First-principles data

Q: What does r2SCAN give for P at a Ni site of the [1$\bar{1}$0] Σ9 (221) symmetric tilt grain boundary in NiAl with the CsCl structure (substitutional at the most open Ni site, one solute per 0.74 nm²) (remark: not checked against measurements)?
A: The segregation energy from a substitutional site in bulk NiAl (negative if bound) is -1.07 eV.